amorphous GaZnO_x (Ga/Zn = 2/1), Ga atom (bonded to 4 O; 3.37 Å from the defect) at an O vacancy holding one H (charge +1; as H on metal; the missing O was bonded to 3 Ga; nearest metals Ga at 1.9 Å, Ga at 2.4 Å, Ga at 2.6 Å, Ga at 3.0 Å and Zn at 3.3 Å) by r2SCAN (remark: such values missed their lab check; a learned potential made the glass; includes a lasting rearrangement of the glass) → NQCC C_Q for Ga-71 21.5 MHz, EFG asymmetry parameter η 0.49
oxygen vacancy in amorphous In–Ga–Zn–O (In:Ga:Zn = 3:1:2), 25 sampled sites that can trap electrons, Fermi level at the conduction band minimum by DD-PBE0 (remark: a learned potential made the glass; not checked against measurements) → share of sites most stable in charge state 0 64 %, share of sites most stable in charge state +2 36 %
substrate-free Hf0.5Zr0.5O2 film 4 cation layers thick, cut parallel to the (112) plane of the tetragonal P42/nmc crystal, indexed on a 3.6 × 3.6 × 5.2 Å cell, Hf and Zr in alternate planes, bare by LDA on r2SCAN+rVV10 geometries (remark: not checked against measurements; the film left that phase as it relaxed, and what it became depends on the search) → slab energy in excess of the bulk crystal divided by the total area of both surfaces 1.551 J m⁻², excess energy over the monoclinic bulk crystal (space group P21/c) 972.0 meV per cation, magnitude of the vacuum-level step across the film 0.00 eV
amorphous indium gallium zinc oxide with an atomic ratio of In:Ga:Zn = 5:1:3, In atom (bonded to 5 O; 3.69 Å from the defect) at an O vacancy (charge +2; the missing O was bonded to 3 In and 1 Zn; nearest metals In at 2.3 Å, In at 2.3 Å, Zn at 2.6 Å, In at 2.6 Å and In at 3.7 Å) by HSE06 on r2SCAN geometries (remark: such values missed their lab check, which had only other elements; a learned potential made the glass) → ¹¹⁵In NQCC (C_Q) -328 MHz
zinc-blende InP (F-43m), C on In's site, neutral, 1 unpaired electron, C relaxed off the site, 1e20 defects/cm³ by PBEsol (partly with r2SCAN force constants) + T-matrix and Boltzmann transport (remark: the same calculation in r2SCAN missed its lab check; leaves out scattering by the defect's spin or reorientation) → average inverse relaxation time for phonon-defect scattering at 0.5 THz 0.11 ns⁻¹, average inverse relaxation time for phonon-defect scattering at 1 THz 2.9 ns⁻¹, average inverse relaxation time for phonon-defect scattering at 1.5 THz 32 ns⁻¹, average inverse relaxation time for phonon-defect scattering at 2 THz 71 ns⁻¹, average inverse relaxation time for phonon-defect scattering at 3 THz 300 ns⁻¹
reaction SiHF2⁺(g) → SiF2(g) + H⁺(g) by ωB97M-V//ωB97X-D3(BJ) (remark: not checked against measurements) → reaction energy for dissociation at 0 K 6.74 eV
orthorhombic disilicon dinitride oxide (Si2ON2) (Cmc2_1), Ti interstitial by r2SCAN with HSE06 band edges (remark: a lower state may be missing; a further charge may be stable) → q_max (stable charge states) 3 e
gas-phase dissociative ionization e⁻ + InCl(NMe2)2 → In(NMe2)2⁺ + Cl + 2 e⁻ by PBE0-D3(BJ)//ωB97X-D3(BJ) (remark: not checked against measurements; a ground state's spin is unsure) → thermochemical threshold at 0 K 10.34 eV